## bixbyite diindium trioxide, Rh atom occupying an In lattice site (Rh_In), charge +1, spin 1/2, on the In site with 6 O at a mean 2.18 Å, about Ci symmetry, nucleus: O with 4 In at 2.11 to 2.24 Å, 4.06 Å from the atom with the most spin, mean of 2 alike
DD-PBE0 on HSE06 geometries results
isotropic ¹⁷O hyperfine coupling a: -3.86 MHz
axial ¹⁷O hyperfine coupling b (A∥ = a + 2b): -2.24 MHz
quadrupole coupling eQVzz/h of ¹⁷O: -1.63 MHz
net spin on the atom (in its Voronoi cell): 0.012 electrons

## α-quartz SiO2 [P3221], P on Si's site next to S on O's site, charge 0, spin 1/2, about C1 symmetry, nucleus: O with 1 P at 1.63 Å and 1 Si at 1.64 Å, 1.63 Å from the atom with the most spin
PBEsol on HSE06 geometries results
remark: this charge is never the stable one
isotropic ¹⁷O hyperfine coupling a: -85.5 MHz
axial ¹⁷O hyperfine coupling b (A∥ = a + 2b): -24.8 MHz
quadrupole coupling eQVzz/h of ¹⁷O: -5.65 MHz
net spin on the atom (in its Voronoi cell): 0.148 electrons

## hafnium zirconate [Pc, #7], Mg–H complex (Mg_Hf–H_i), polar orthorhombic phase, Hf and Zr in alternate (001) planes, charge 0, spin 1/2, about C1 symmetry, nucleus: O with 1 Hf at 2.00 Å, 1 Zr at 2.10 Å and 1 Mg at 2.13 Å, 2.65 Å from the atom with the most spin
PBEsol on HSE06 geometries results
remark: this charge is never the stable one
isotropic ¹⁷O hyperfine coupling a: -7.92 MHz
axial ¹⁷O hyperfine coupling b (A∥ = a + 2b): -16.7 MHz
quadrupole coupling eQVzz/h of ¹⁷O: -0.05 MHz
net spin on the atom (in its Voronoi cell): 0.107 electrons

## monoclinic zirconium(IV) oxide, Al–N complex (Al_Zr–N_O), charge -1, spin 1/2, on the O site with 3 Zr at a mean 2.09 Å, about C1 symmetry, nucleus: O with 4 Zr at 2.13 to 2.31 Å, 3.07 Å from the atom with the most spin
DD-PBE0 on HSE06 geometries results
remark: this charge is never the stable one
isotropic ¹⁷O hyperfine coupling a: -4.41 MHz
axial ¹⁷O hyperfine coupling b (A∥ = a + 2b): -1.98 MHz
quadrupole coupling eQVzz/h of ¹⁷O: -0.69 MHz
net spin on the atom (in its Voronoi cell): 0.012 electrons

## rutile GeO2 [P42/mnm], Cr on Ge's site, charge -1, spin 3/2, about D2h symmetry, nucleus: O with 2 Ge at 1.84 Å and 1 Cr at 1.96 Å, 1.96 Å from the atom with the most spin, mean of 2 alike
PBEsol on HSE06 geometries results
isotropic ¹⁷O hyperfine coupling a: 4.67 MHz
axial ¹⁷O hyperfine coupling b (A∥ = a + 2b): -1.13 MHz
quadrupole coupling eQVzz/h of ¹⁷O: 7.15 MHz
net spin on the atom (in its Voronoi cell): 0.027 electrons

## tetragonal strontium titanium trioxide, vanadium atom occupying a Ti lattice site, charge -1, spin 1, about C1 symmetry, nucleus: O with 1 Ti at 1.93 Å, 1 V at 1.96 Å and 4 Sr at 2.68 to 2.81 Å, 1.96 Å from the atom with the most spin
PBEsol on HSE06 geometries results
remark: some of the distortion may be the host's own
isotropic ¹⁷O hyperfine coupling a: 2.80 MHz
axial ¹⁷O hyperfine coupling b (A∥ = a + 2b): -1.60 MHz
quadrupole coupling eQVzz/h of ¹⁷O: -1.19 MHz
net spin on the atom (in its Voronoi cell): 0.007 electrons

## monoclinic gallium sesquioxide, In–vacancy complex (In_Ga–V_O), charge +1, spin 1/2, on the Ga site with 4 O at a mean 1.84 Å and the O site with 3 Ga at a mean 1.91 Å, about Cs symmetry, nucleus: O with 3 Ga at 1.85 to 1.90 Å, 3.37 Å from the atom with the most spin, mean of 2 alike
HSE06 hybrid DFT results
remark: this charge is never the stable one
isotropic ¹⁷O hyperfine coupling a: -17.3 MHz
axial ¹⁷O hyperfine coupling b (A∥ = a + 2b): -3.03 MHz
quadrupole coupling eQVzz/h of ¹⁷O: 6.97 MHz
field-gradient asymmetry η: 0.21
net spin on the atom (in its Voronoi cell): 0.024 electrons
net s spin on the atom (in its PAW sphere): 0.002 electrons

## sinoite (disilicon dinitride oxide), B–C complex (B_Si–C_N), charge -1, spin 1/2, about C1 symmetry, nucleus: O with 2 Si at 1.62 to 1.64 Å, 2.8 Å from the atom with the most spin
DD-PBE0 on HSE06 geometries results
isotropic ¹⁷O hyperfine coupling a: -21.4 MHz
axial ¹⁷O hyperfine coupling b (A∥ = a + 2b): -2.72 MHz
quadrupole coupling eQVzz/h of ¹⁷O: -5.36 MHz
net spin on the atom (in its Voronoi cell): 0.020 electrons

## HfSiO4 [I41/amd], Al on Si's site next to La on Hf's site, charge -1, spin 1/2, about C1 symmetry, nucleus: O with 1 Si at 1.64 Å and 2 Hf at 2.13 to 2.27 Å, 2.59 Å from the atom with the most spin
HSE06 hybrid DFT results
isotropic ¹⁷O hyperfine coupling a: -12.6 MHz
axial ¹⁷O hyperfine coupling b (A∥ = a + 2b): -3.90 MHz
quadrupole coupling eQVzz/h of ¹⁷O: 3.30 MHz
field-gradient asymmetry η: 0.84
net spin on the atom (in its Voronoi cell): 0.021 electrons
net s spin on the atom (in its PAW sphere): 0.002 electrons

## monoclinic hafnium(IV) oxide, N–Sn complex (N_O–Sn_Hf), charge +2, spin 1/2, on the O site with 3 Hf at a mean 2.08 Å, about C1 symmetry, nucleus: O with 3 Hf at 2.05 to 2.15 Å, 2.6 Å from the atom with the most spin
HSE06 hybrid DFT results
isotropic ¹⁷O hyperfine coupling a: -6.15 MHz
axial ¹⁷O hyperfine coupling b (A∥ = a + 2b): -5.43 MHz
net spin on the atom (in its Voronoi cell): 0.032 electrons
net s spin on the atom (in its PAW sphere): 0.001 electrons
net p spin on the atom (in its PAW sphere): 0.026 electrons

## wurtzite zinc monoxide, Cu–S complex (Cu_Zn–S_O), charge 0, spin 1/2, about Cs symmetry, nucleus: O with 4 Zn at 1.97 to 1.98 Å, 5.4 Å from the atom with the most spin
r2SCAN on HSE06 geometries results
remark: in a test radical the isotropic part was over 25% off the all-electron value
isotropic ¹⁷O hyperfine coupling a: -5.58 MHz
axial ¹⁷O hyperfine coupling b (A∥ = a + 2b): -1.98 MHz

## alpha-aluminum(III) oxide, F–La complex (F_O–La_Al), charge 0, spin 1/2, about C1 symmetry, nucleus: O with 4 Al at 1.86 to 1.98 Å, 1.9 Å from the atom with the most spin
HSE06 hybrid DFT results
remark: this charge is never the stable one
isotropic ¹⁷O hyperfine coupling a: -60.0 MHz
axial ¹⁷O hyperfine coupling b (A∥ = a + 2b): -4.28 MHz
quadrupole coupling eQVzz/h of ¹⁷O: 2.25 MHz
field-gradient asymmetry η: 0.31
net spin on the atom (in its Voronoi cell): 0.037 electrons
net s spin on the atom (in its PAW sphere): 0.006 electrons

## magnesium monoxide [Fm-3m, #225], Na–vacancy complex (Na_Mg–V_O), charge 0, spin 1/2, about C4v symmetry, nucleus: O with 6 Mg at 2.09 to 2.14 Å, 3.67 Å from the atom with the most spin, mean of 4 alike
PBEsol on HSE06 geometries results
isotropic ¹⁷O hyperfine coupling a: -16.5 MHz
axial ¹⁷O hyperfine coupling b (A∥ = a + 2b): -2.80 MHz
net spin on the atom (in its Voronoi cell): 0.020 electrons

## anatase TiO2 [I41/amd], vanadium (V, which isn't a vacancy) on Ti's site, charge -1, spin 1, about C2v symmetry, nucleus: O with 1 V at 1.93 Å and 2 Ti at 1.94 to 1.95 Å, 1.93 Å from the atom with the most spin
DD-PBE0 on HSE06 geometries results
isotropic ¹⁷O hyperfine coupling a: 2.64 MHz
axial ¹⁷O hyperfine coupling b (A∥ = a + 2b): -1.98 MHz
quadrupole coupling eQVzz/h of ¹⁷O: -0.76 MHz
net spin on the atom (in its Voronoi cell): -0.006 electrons

## cubic yttrium sesquioxide, Bi atom occupying an Y lattice site (Bi_Y), charge -3, spin 1/2, on the Y site with 6 O at a mean 2.28 Å, about C1 symmetry, nucleus: O with 3 Y at 2.13 to 2.25 Å, 2.85 Å from the atom with the most spin
PBEsol on HSE06 geometries results
remark: this charge is never the stable one
isotropic ¹⁷O hyperfine coupling a: -43.1 MHz
axial ¹⁷O hyperfine coupling b (A∥ = a + 2b): -9.98 MHz
quadrupole coupling eQVzz/h of ¹⁷O: -1.32 MHz
net spin on the atom (in its Voronoi cell): 0.085 electrons

## zircon (ZrSiO4), Si vacancy (V_Si), charge 0, spin 1, about C1 symmetry, nucleus: O with 1 O at 1.20 Å, part of the defect and with the most spin
DD-PBE0 on HSE06 geometries results
remark: a lower, rearranged state exists; the state is in doubt
isotropic ¹⁷O hyperfine coupling a: -44.5 MHz
axial ¹⁷O hyperfine coupling b (A∥ = a + 2b): 50.3 MHz
quadrupole coupling eQVzz/h of ¹⁷O: -8.41 MHz
net spin on the atom (in its Voronoi cell): 1.058 electrons